r2SCAN run on Zr-V-Al compound Zr2VAl3 [R-3m, no. 166], neutral vanadium-on-Al antisite defect, supercell size: 24 atoms finished: density of states within about 0.4 eV of the Fermi level = 0.858 states/eV per atom
HISS run on barium silver phosphide BaAg6P2 [P4/mmm, no. 123], neutral P-site vacancy, supercell size: 36 atoms finished: density of states within about 0.4 eV of the Fermi level = 0.162 states/eV per atom
PBEsol run on Ba-Au-Cu compound BaAuCu [P-6m2, no. 187] (remark: doubtful) finished: density of states within about 0.4 eV of the Fermi level = 0.406 states/eV per atom
LDA run on Pd-Au compound PdAu3 [Pmm2, no. 25] finished: density of states within about 0.4 eV of the Fermi level = 0.382 states/eV per atom
HSE06 run on barium ruthenium iridium germanide BaRuIrGe2 [I-4m2, no. 119], neutral Ge-site vacancy, supercell size: 25 atoms finished: density of states within about 0.4 eV of the Fermi level = 0.332 states/eV per atom
MS1 run on lanthanum iridium boride LaIr4B4 [P4_2/n, no. 86], neutral H interstitial defect, supercell size: 36 atoms finished: density of states within about 0.4 eV of the Fermi level = 0.305 states/eV per atom
PBEsol run on PbY13As7Sb7 [R3, no. 146] finished: density of states within about 0.4 eV of the Fermi level = 0.247 states/eV per atom
HISS run on Y-Ni-Sn compound Y12Ni6Sn [Im-3, no. 204] finished: density of states within about 0.4 eV of the Fermi level = 0.631 states/eV per atom
optB86b-vdW run on Ag-Ga-Al compound AgGa2Al5 [C2/m, no. 12] finished: density of states within about 0.4 eV of the Fermi level = 0.354 states/eV per atom
PBEsol run on Ti-Al compound TiAl3 [R-3m, no. 166], neutral Al-site vacancy (next to 9 Al and 3 Ti), supercell size: 36 atoms finished: density of states within about 0.4 eV of the Fermi level = 0.623 states/eV per atom
GAM run on Rh2PtIn [P4/mmm] finished: density of states within about 0.4 eV of the Fermi level = 0.979 states/eV per atom
PBEsol run on Sc-Zr-Co compound ScZr3Co8 [R3m, no. 160], substitutional Ti on the Sc site, 1-in-4 replacement finished: density of states within about 0.4 eV of the Fermi level = 1.256 states/eV per atom
r2SCAN run on barium niobium sulfide Ba3Nb2S7 [I4/mmm, no. 139] finished: density of states within about 0.4 eV of the Fermi level = 0.262 states/eV per atom
OFR2 run on tantalum selenide Ta2Se [P4/nmm, no. 129], substitutional Sb on the Ta site (13-fold site), x_Sb = 25% (remark: doubtful: the average over energy may be far from the value at the Fermi level itself, and can even change the other way) finished: density of states within about 0.4 eV of the Fermi level = 0.548 states/eV per atom
HSE06 run on V-Pd compound V5Pd [Cmmm, no. 65] finished: density of states within about 0.4 eV of the Fermi level = 0.675 states/eV per atom
MS0 run on Ba-Sr-Pd compound BaSr3Pd [Pm-3m, no. 221], substitutional Rb on the Ba site, 1-in-8 replacement finished: density of states within about 0.4 eV of the Fermi level = 0.819 states/eV per atom
r2SCAN run on Ti5Ta3C4 [Cm], neutral Ta vacancy (site 1 of 3), 24-atom cell finished: density of states within about 0.4 eV of the Fermi level = 0.548 states/eV per atom
PBEsol run on tungsten molybdenum silicide W3Mo2Si10 [I4/mmm, no. 139], substitutional Sb on the Si site (site 2 of 5), x_Sb = 5% finished: density of states within about 0.4 eV of the Fermi level = 0.165 states/eV per atom
HSE06 run on shandite-type Pb2Pd3Se2, substitutional Sn on the Pb site (6-fold site), 1-in-8 replacement finished: density of states within about 0.4 eV of the Fermi level = 0.274 states/eV per atom
PBEsol run on Cr-Co compound CrCo7 [P-6m2, no. 187] (remark: doubtful) finished: density of states within about 0.4 eV of the Fermi level = 1.068 states/eV per atom, spin polarisation near the Fermi level = -24.30 %, largest spin moment on one atom = 1.553 μB
PBEsol run on Mg-Ti-Zn compound MgTiZn6 [P4/mmm, no. 123], substitutional Cd on the Mg site, 1-in-4 replacement finished: density of states within about 0.4 eV of the Fermi level = 0.524 states/eV per atom
PBEsol run on niobium vanadium indium carbide NbVInC [P-3m1, no. 164] finished: density of states within about 0.4 eV of the Fermi level = 0.581 states/eV per atom, shear modulus (Hill average) = 100.4 GPa, Young's modulus (Hill average) = 249.0 GPa, elastic constant C11 = 284.3 GPa, elastic constant C12 = 68.71 GPa, elastic constant C13 = 114.6 GPa
PBEsol run on Mg-Hf-Al compound MgHfAl2 [P4/mmm, no. 123], substitutional Cu on the Mg site, 1-in-8 replacement finished: density of states within about 0.4 eV of the Fermi level = 0.320 states/eV per atom
optB86b-vdW run on hafnium tantalum selenide Hf2TaSe6, neutral Ta-on-Hf antisite defect in a sheet, supercell size: 36 atoms finished: density of states within about 0.4 eV of the Fermi level = 0.353 states/eV per atom